First-principles data

With r2SCAN+rVV10, we obtain for C9H4ClErN2O8 in P-1 a Cl-site Vzz of -3.05 ×10²¹ V/m², an asymmetry parameter η of the Cl EFG tensor of 0.35, a Cl quadrupolar coupling constant CQ (absolute value) of 6.03 MHz and a highest nuclear quadrupole resonance frequency of chlorine of 3.08 MHz.

With r2SCAN+rVV10, we obtain for K2HgPt(CN)6·2H2O in P2_1/c, #14 a calculated smallest direct gap including spin–orbit coupling (SOC) of 2.67 eV.

With r²SCAN, we obtain for WFeNi2 in I-4m2 a total magnetic moment per atom of 0.28 Bohr magnetons per atom.

With r²SCAN, we obtain for RuNiYP2 in I-4m2, #119 a resistivity–mean free path product along the worst axis of 24.5 ×10⁻¹⁶ Ω m².

With r2SCAN+rVV10, we obtain for GaBaAs2 in C2/c, #15 an energy above the convex hull of 96 meV atom⁻¹, an E_coh of 3.66 eV/atom and a mass density of 5.37 g/cm3.

Calculations on Tl2BaMnCl6 in P21/c with r2SCAN+U+rVV10 yield a barycentre of the filled part of the Mn 3d band referenced to the valence band edge Ev of -2.65 eV, an electron occupation of the 3p subshell per chlorine atom of 5.6 and a barycentre of the filled part of the Cl 3p band referenced to the valence band edge Ev of -2.00 eV.

Calculations on AgK2P4O12 in Cc, #9 with r²SCAN yield an average K Bader charge of 0.90 e, an average Ag Bader charge of 1.18 e, an average P Bader charge of 3.86 e and an average O Bader charge of -1.54 e.

With HSE06, we obtain for SnTlLiS2 in C2/m, #12 a calculated direct band gap of 0.93 eV, a calculated E_gap with SO coupling of 0.78 eV and a calculated smallest direct gap including spin–orbit coupling (SOC) of 0.84 eV.

With r²SCAN, we obtain for SrScPd2 in P4/mmm a V/N of 21.4 Å³/atom.

With r2SCAN+rVV10, we obtain for HfTlH2Cl8 in C2/m, #12 a density of states at the Fermi level of 0.13 per eV per atom.

Calculations on cubic Laves phase Mn2U with r²SCAN yield a real part of the dielectric function at 633 nm of -7.5 and an imaginary part of the relative permittivity at 633 nm of 29.

Calculations on La2MgCo5B2 in P4/mbm with r²SCAN yield an E_f of -0.03 eV/atom.

Calculations on Sr2Ni3CuGe2 in P3m1 with r²SCAN yield a Sr 4d contribution to N(EF) in states per eV per Sr atom of 0.30, a Ni 3d contribution to N(EF) in states per eV per Ni atom of 0.61, a Cu 3d contribution to N(EF) in states per eV per Cu atom of 0.12, a Ge 4s contribution to N(EF) in states per eV per Ge atom of 0.024 and a Ge 4p contribution to N(EF) in states per eV per Ge atom of 0.44.

Calculations on Au7Sb3 in Immm, #71 with r²SCAN yield a bandwidth of hyperbolic dispersion of 0.00 eV and a mean imaginary part of the interband dielectric function from 800 to 2500 nm of 64.

With r2SCAN+rVV10 shifted to the HSE06 gap, we obtain for C18H12CuN2O2 in P21/c a refractive index nearly perpendicular to (100) at a wavelength of 589 nm of 1.98, an index of refraction along b at a wavelength of 589 nm of 2.09 and a refractive index (589 nm, 7° from c) of 2.36.

With r2SCAN+U, we obtain for MnTeO3 in Pnma an electron DOS mass mde of 1.5 mₑ, an effective density of states in the conduction band at 300 K of 4.6e+19 cm^-3, a separation between the lowest conduction band and the next one of the same spin of 0.01 eV, an effective mass of a hole (m*h) of 2.6 mₑ, a hole DOS mass mdh of 5.4 mₑ and an effective valence band density of states (300 K) of 3.2e+20 cm^-3.

With r²SCAN, we obtain for SnIn2Au2 in Cmcm, #63 a density of states at the Fermi energy including spin-orbit interaction of 0.34 per eV per atom.

With r²SCAN, we obtain for Zn2Ga2Al3 in C2/m a Zn 3d contribution to N(EF) in states per eV per Zn atom of 0.015, a Ga 4s contribution to N(EF) in states per eV per Ga atom of 0.11, a Ga 4p contribution to N(EF) in states per eV per Ga atom of 0.29 and an Al 3p contribution to N(EF) in states per eV per Al atom of 0.24.

Calculations on MnZrO3 in R3c with r2SCAN+U yield a modulus of rigidity of 74.9 GPa, a modulus of elasticity of 197 GPa, a Poisson's ratio ν of 0.31, a mass density of 5.28 g/cm3, a bulk modulus of 174 GPa and an A^U of 0.05.

Calculations on NbCrO4 in I4_1md, #109 with r2SCAN+U yield an electron eff. mass (ab plane) of 2.8 mₑ and an effective electron mass in the c direction of 2.5 mₑ.

Calculations on Tl3AuO6 in P-1 with r²SCAN yield a CIE 1976 lightness of 59, a redness (a*) of 0.00, a b* coordinate in CIELAB colour space of -1 and a chroma in the CIE L*a*b* colour space of 1.

With r²SCAN, we obtain for AgPt4Fe in P4/mmm, #123 an E_f of -0.15 eV/atom.

Calculations on NiCo4Sc5 in P4/mmm, #123 with r²SCAN yield a CIE 1976 lightness of 72, a redness (a*) of 0.00, a b* coordinate in CIELAB colour space of -6 and a chroma in the CIE L*a*b* colour space of 6.

With r²SCAN, we obtain for Pt7MgAs2 in I4/mmm, #139 an As quadrupolar coupling constant CQ (absolute value) of 8.22 MHz and a highest nuclear quadrupole resonance frequency of arsenic of 4.11 MHz.